Simulation summary

BiO$_{3}$Sc [P6$_{3}$/mmc]
functional: PBE
conduction-band effective mass: 0.32 m₀

AlInGaP3 [Pm], 1 + 1 superlattice
functional: PBEsol
conduction-band effective mass: 0.14 m₀

ordered CaTe$_{0.5}$Se$_{0.5}$ [P4/nmm], 2 + 2 superlattice
functional: PBE
remark: doubtful
conduction-band effective mass: 0.34 m₀

SrTiO3 [P4mm]
functional: LDA+U
conduction-band effective mass: 0.63 m₀
experiment: SrTiO3 (Pm-3m): electron mass = 1.3 m_e (density-of-states, degenerate n-type, Schottky barrier tunnelling)

ordered InI$_{0.5}$Br$_{0.5}$ [Amm2], 1 + 1 superlattice
functional: r2SCAN
conduction-band effective mass: 0.25 m₀

BrCd$_{2}$ClH$_{2}$O$_{2}$ [P3m1], 1 + 1 superlattice
functional: PBEsol
conduction-band effective mass: 0.27 m₀

ordered PbSnSTe$_{0.5}$Se$_{0.5}$ [Pm], 1 + 1 superlattice
functional: optB88-vdW
remark: doubtful
conduction-band effective mass: 0.29 m₀

ordered Ba$_{0.5}$Sr$_{0.5}$O$_{2}$ [P4/mmm], 1 + 1 superlattice
functional: PBEsol
conduction-band effective mass: 0.57 m₀

ZnHgHf2O6 [R-3], 2 + 2 superlattice
functional: PBEsol
conduction-band effective mass: 0.39 m₀

ordered InMg$_{0.5}$Zn$_{0.5}$SiN$_{3}$ [P1], 2 + 2 superlattice
functional: r2SCAN
conduction-band effective mass: 0.27 m₀

AgF$_{8}$RbY$_{2}$ [P2/m], 1 + 1 superlattice
functional: LDA
conduction-band effective mass: 0.60 m₀

ordered PbS$_{0.5}$Se$_{0.5}$ [P3m1]
functional: PBE
conduction-band effective mass: 0.20 m₀

Pb3CdSe2S2 [R-3m], 4 + 4 superlattice
functional: PBEsol
remark: doubtful
conduction-band effective mass: 0.15 m₀

PbSnSTe [R3m]
functional: PBE
remark: doubtful: the gap is so narrow that the bands may be inverted
conduction-band effective mass: 0.13 m₀

NbO2F [P4/mmm]
functional: PBEsol
remark: doubtful
conduction-band effective mass: 0.51 m₀

ordered TiPtSi$_{0.5}$Ge$_{0.5}$ [P-4m2], 1 + 1 superlattice
functional: LDA
remark: doubtful
conduction-band effective mass: 0.52 m₀

ordered Cs$_{0.5}$Rb$_{0.5}$SnBr$_{3}$ [P4/mmm], 2 + 2 superlattice
functional: LDA
remark: doubtful: the gap is so narrow that the bands may be inverted
conduction-band effective mass: 0.07 m₀

cubic AlLaO$_{3}$ [Pm-3m]
functional: r2SCAN
conduction-band effective mass: 0.55 m₀

ScAlO3 [Pm-3m]
functional: r2SCAN
conduction-band effective mass: 0.64 m₀

ordered Cd$_{0.75}$Zn$_{0.25}$Te$_{0.25}$S$_{0.25}$Se$_{0.5}$ [Pm], 3 + 3 superlattice
functional: PBEsol
remark: doubtful: the cells may differ in a second way, such as a distortion that only some of them made, so their differences needn't come from the stated change
conduction-band effective mass: 0.07 m₀

ordered Hg$_{0.5}$Mg$_{0.25}$Zn$_{0.25}$S [P3m1], 2 + 2 superlattice
functional: PBEsol
conduction-band effective mass: 0.09 m₀

Ag$_{2}$LaO$_{4}$Sc [P2/c], 2 + 2 superlattice
functional: r2SCAN
conduction-band effective mass: 0.68 m₀

cubic perovskite CsCdBr3 [Pm-3m]
functional: PBEsol+D3
conduction-band effective mass: 0.15 m₀

ordered In$_{0.75}$Ga$_{0.25}$Se$_{0.5}$S$_{0.5}$ [P3m1]
functional: SCAN
conduction-band effective mass: 0.14 m₀